## cubic BAs [F-43m], interstitial He (He_i) diffusion, path: the lowest for long-range travel, charge 0
r2SCAN results
remark: not checked against measurements
lowest principal value of the saddle's elastic dipole less the ground state's orientation average (positive if it expands the crystal): -4.7 eV
middle principal value of the saddle's elastic dipole less the ground state's orientation average (positive if it expands the crystal): 5.2 eV
highest principal value of the saddle's elastic dipole less the ground state's orientation average (positive if it expands the crystal): 5.2 eV